DFT results

tetragonal Al4CuIr3 (space group P4/mmm), point defect Va(Ir)^0 (site 1 of 2), 32 atoms per supercell, pure elements as reference
functional: SOGGA
remark: doubtful: it includes the strain energy of another functional's geometry
formation energy E_f: 1.97 eV